Simulation summary

At the LAK level, CrCo2PdN (chromium cobalt palladium nitride) (space group P4/mmm, #123) shows a cell volume per atom of 12.2 Å^3/atom. At the r2SCAN-L level, Sr5La intermetallic (space group P4/mmm, #123) shows a cell volume per atom of 51.3 Å^3/atom. According to HSE06+D3(BJ), CH4N2O (space group P21212) (at 2 GPa) has a cell volume per atom of 7.5 Å^3/atom. At the DFT-PBEsol level, NiAuCu2In8 intermetallic (space group I4/mmm, #139) shows a cell volume per atom of 20.8 Å^3/atom.